Compound & System & Method & Remark & Result \\
\hline
amorphous phase of GeSe2 & reaction Se-Se + H2S → Se-SH + H-Se of one molecule with one Se-Se bond, at one 2.34 Å bond picked for a low transition state, with the attacked Se bonded to 1 Se and 1 Ge, and the leaving Se to 1 Se and 1 Ge at an angle of 102° to the bond, before the molecule comes & r²SCAN+rVV10 & a learned potential made the glass & Bader charge of the attacked Se -0.22 e; Bader charge of the leaving Se -0.22 e \\
amorphous As2Se3 & reaction Se-Se + H2O → Se-OH + H-Se of one molecule with one Se-Se bond, at one 2.36 Å bond picked for a low product, with the attacked Se bonded to 1 Se and 1 As, and the leaving Se to 1 Se and 1 As at an angle of 108° to the bond, at the transition state & r²SCAN+rVV10 & a learned potential made the glass; other bonds change too; the highest of 2 saddles; a higher saddle may lie on the way & Bader charge of the attacked Se -0.13 e; Bader charge of the leaving Se -0.02 e; Bader charge of the molecule's O -1.19 e; Bader charge of the transferred H 0.22 e \\